DFT results

harmonic transition-state theory on RPBE//rev-vdW-DF2 run on surface reaction MoO2_ads → MoO_ads + O_ads on Mo(110) with 10.7 × 10¹⁴ cm⁻² of preadsorbed O, 1.12 nm² cell (remark: the layer rearranges into a higher form than its reference, and a lower one may exist; the layer has a lower arrangement that the search missed; the barrier may be too high, as the path starts above the reactants' lowest state; the saddle has no imaginary mode on a rigid slab; the barrier may be too low, as DFT didn't follow the whole path) finished: log10 of the rate constant of the forward reaction in s⁻¹ at 200 °C = -3.4, log10 of the rate constant of the forward reaction in s⁻¹ at 300 °C = -0.8, log10 of the rate constant of the forward reaction in s⁻¹ at 400 °C = 1.1
harmonic transition-state theory on RPBE//rev-vdW-DF2 run on the reaction cod* → cyclo[CCH2CH2CHCHCH2CH2CH]* + H* on Ru(0001), cod: 1,5-cyclooctadiene finished: log10 of the rate constant of the forward reaction in s⁻¹ at 200 °C = 11.8, log10 of the rate constant of the forward reaction in s⁻¹ at 300 °C = 12.0, log10 of the rate constant of the forward reaction in s⁻¹ at 400 °C = 12.2, 300 °C reverse rate constant per site at unit coverages, log10(k/s⁻¹) = 8.1, log10 of the probability of reaction per surface impingement from the gas at 300 °C = -5.1